Computed values

t-HfO2 (101) slab in vacuum (P42/nmc, 6 cation layers), indexed on a 3.6 × 3.6 × 5.2 Å cell, bare, doped with 1 La for Hf and 1 F for O per 45 Å² cell, dopants in the second cation layer by LDA on r²SCAN+rVV10 geometries (remark: the same calculation in r2SCAN+rVV10 missed its lab check; the doped film is only metastable; the doped film is only metastable with the dopants in the middle) -> segregation energy from the film's middle (negative if favorable) -0.592 eV per La
M-phase (P21/c) ZrO2 (-111) film with 6 layers of metal ions and vacuum on both sides, clean surfaces, 2 La substituting for Zr and 1 O vacancy per 44 Å² cell, dopants in the subsurface (second) cation layer by r²SCAN on r²SCAN+rVV10 geometries (remark: the same calculation in r2SCAN+rVV10 missed its lab check) -> segregation energy from the film's middle (negative if favorable) -0.252 eV per La
a free-standing (100) film of 6 cation layers cut from polar orthorhombic (Pca21) Hf0.5Zr0.5O2, polar axis c, Hf and Zr in alternate planes, 1×2 cell, bare, doped with 1 La for Hf and 1 interstitial H per 51 Å² cell, dopants in the second cation layer at the face with the lower vacuum level before doping by r²SCAN on r²SCAN+rVV10 geometries (remark: the same calculation in r2SCAN+rVV10 missed its lab check; includes a move of the H to the surface) -> segregation energy from the film's middle (negative if favorable) -0.943 eV per La